First-principles data

## gallium(III) nitride, Mn_Ga–Cd_Ga, charge +1, spin 1, about Cs symmetry, nucleus: Ga with 4 N at 1.93 to 2.04 Å, 3.18 Å from the atom with the most spin
PBEsol on HSE06 geometries results
remark: the isotropic part lacks core polarization
gallium-69 contact hyperfine constant: 24.5 MHz
anisotropic part (A∥ − a_iso)/2 of the ⁶⁹Ga hyperfine interaction: 1.82 MHz